amorphous SiO2 surface bearing 4.1 OH groups per nm², reaction O-H* + AlHMe2 → O-AlHMe* + CH4 (AlHMe2 = hydridodimethylaluminium) at a full inhibitor layer of (dimethylamino)trimethylsilane (bound by SiMe3(NMe2) + H* → SiC3H9* + C2H7N; 2.8 per nm²), simulation cell cross-section 1.45 nm² | r²SCAN+rVV10 (remark: one patch of a glass that a learned potential made; the slab has a lower form) | qB(reacting O, TS) from Bader charge analysis: -1.53 e | qB(reacting H, TS) from Bader charge analysis: 0.49 e | qB(reacting Al, TS) from Bader charge analysis: 2.41 e | qB(reacting C, TS) from Bader charge analysis: -0.71 e
pristine Cu(111), reaction [C4H9S]* + Ru(PhEt)(Et-chd) → [C4H9S]Ru(PhEt)* + Et-chd (Ru(PhEt)(Et-chd) = (1-ethyl-1,4-cyclohexadiene)(ethylbenzene)ruthenium) at a full inhibitor layer of butanethiol (bound by BuSH → C4H9S* + ½ H2; 6.1 per nm²), surface cell area 1.48 nm², p = 10 Pa | transition-state theory on rev-vdW-DF2//r²SCAN+rVV10 (remark: not checked against measurements; from a constrained structure, not a true saddle; its electronic state is in doubt; with estimated vibrations) | log10(k/s⁻¹) from the adsorbed state at 250 °C: -60.7
pristine W(110), reaction C4H11Si* → C4H9* + H2Si* at a full inhibitor layer of butylsilane (bound by SiH3(nBu) → SiC4H11* + ½ H2; 4.7 per nm²), simulation cell cross-section 1.48 nm² | r²SCAN+rVV10 (remark: this method missed its lab check on layers' densities and losses; the products may lie far above their lowest places) | reaction energy ΔE, products in the adsorbed state: 1.71 eV
hydroxylated monoclinic HfO2(-111), with 2.3 terminal OH and 2.3 bridging OH per nm², reaction O-H* + Ru(tmm)(CO)3 → O-Ru(CO)3(tmm·H)* (Ru(tmm)(CO)3 = tricarbonyl(trimethylenemethane)ruthenium), 1.31 nm² cell | rev-vdW-DF2//r²SCAN+rVV10 (remark: not checked against measurements; includes a surface proton's move; the reference surface relaxed to a lower form; the surface rearranged as it relaxed) | energy change of reaction from isolated reactants to adsorbed products: -0.33 eV
bare TiN(100), reaction [C4H9S]* + AlHMe2 → Me* + [C4H9S]AlHMe (AlHMe2 = hydridodimethylaluminium) at a full inhibitor layer of butanethiol (bound by BuSH → C4H9S* + ½ H2; 5.6 per nm²), less one molecule per cell,, 1.78 nm² cell, gas at 10 Pa | transition-state theory on rev-vdW-DF2//r²SCAN+rVV10 (remark: not checked against measurements; from a constrained structure, not a true saddle; other bonds change too; the products lie above the transition state; the reference layer relaxed to a lower form; the top may be a constrained point on the way into the layer; with estimated vibrations) | log10(k/s⁻¹) from the adsorbed state at 250 °C: 0.4
clean (110)-oriented RuO2 surface, HfCl4 adsorbed on a full inhibitor layer of aniline (bound by aniline → C6H6N* + H*; 1.7 per nm²), less one molecule per cell,, simulation cell cross-section 1.18 nm² | rev-vdW-DF2//r²SCAN+rVV10 (remark: not checked against measurements; its electronic state is in doubt; r2SCAN+rVV10's magnetism here may be an artefact) | molecular adsorption energy (negative if bound): -3.20 eV
amorphous Al2O3 slab terminated by 7.2 F per nm², tetrakis(ethylmethylamido)hafnium adsorbed, simulation cell cross-section 2.22 nm² | r²SCAN+rVV10 (remark: includes a rearrangement of the surface; one patch of a glass that a learned potential made; the slab has a lower form) | difference in cell dipole moment, after minus before adsorption (positive if its positive end points outward): 1.30 e Å | shift in the adsorption energy due to zero-point vibrations: 0.26 eV | ΔS_ads (harmonic, 250 °C, 1 bar): -315 J/(mol K)
pristine Ru(0001), reaction Hf(NMe2)4 → C8H23HfN4* + H* (by C-H scission; Hf(NMe2)4 = tetrakis(dimethylamido)hafnium) at a full inhibitor layer of CF3C2H4SH (bound by CF3C2H4SH → C3H4SF3* + ½ H2; 5.7 per nm²), simulation cell cross-section 1.57 nm² | optB88-vdW//r²SCAN+rVV10 (remark: not checked against measurements; a surface atom is drawn up, over an unknown barrier; from a constrained structure, not a true saddle) | transition-state energy relative to the separated reactants: 4.79 eV | barrier height measured from the adsorbed state: 5.51 eV | transition-state destabilization by the inhibitor (positive if raised), inhibited minus uninhibited surface at their respective best sites: 7.51 eV